| crystal | space group | method | Fermi-level DOS projected onto Sb 5p orbitals (per eV per Sb atom) |
|---|---|---|---|
| barium indium bismuth antimonide (Ba2In2Bi2Sb) | No. 12 | r²SCAN+rVV10 | 0.18 |